r²SCAN+rVV10 gives a Zr atom (in C11H24N3Zr; bonded to 3 N and 2 C, and to 2 O of the surface) of reacted ZrCp(NMe2)3 (turned into C11H24N3Zr (with H from the slab, on Hf and O)) on hydroxylated monoclinic HfO2(001), with 7.6 bridging OH per nm² (coverage 0.95 per nm²) (remark: other products may be lower) a d_min(Zr–N) of 2.07 Å, a max. Zr-N bond distance of 2.49 Å, a d_min(Zr–C) of 2.50 Å, a max. Zr-C bond distance of 2.63 Å, a shortest adsorbate–surface Zr–O distance of 2.11 Å and a largest Zr(adsorbate)–O(surface) bond distance of 2.15 Å.